Computed values

half-Heusler LiAlSi(110)/cubic CdSe(110) was studied in r2SCAN+rVV10, where its W_sep equals 1.45 J m-2, its smallest cross-interface atomic separation equals 2.51 angstrom and its interfacial dipole shift equals -0.484 eV. cubic PbS(110)/pyrochlore Lu2Sn2O7(110) was studied in r2SCAN+rVV10, where its W_sep equals 0.601 J m-2, its smallest cross-interface atomic separation equals 2.26 angstrom and its interfacial dipole shift equals 0.825 eV. cubic GaP(111)B/trigonal CaI2(0001) was studied in r2SCAN+rVV10, where its W_sep equals 0.203 J m-2, its smallest cross-interface atomic separation equals 2.99 angstrom and its interfacial dipole shift equals 0.925 eV. Within r2SCAN+rVV10, rhombohedral Ni3Se2(01-12)/cubic BAs(110) (remark: this method failed a lab check: work of separation) is found to have a W_sep of 1.34 J m-2. Within r2SCAN+rVV10, β-Mo2N(001)/defect chalcopyrite ZnAl2Te4(100) (remark: this method failed a lab check: work of separation) is found to have a W_sep of 1.35 J m-2. Within r2SCAN+rVV10, α-Al(110)/monoclinic LaTaO4(100) (remark: this method failed a lab check: work of separation) is found to have a W_sep of 1.26 J m-2. rhombohedral Bi(01-12)/orthorhombic RuGa2(010), fit 2 was studied in r2SCAN+rVV10 (remark: this method failed a lab check: work of separation), where its W_sep equals 1.68 J m-2. Within r2SCAN+rVV10, Fm-3m Au(100) on I41/a BaMoO4(001) (remark: this method failed a lab check: work of separation) is found to have a W_sep of 0.543 J m-2.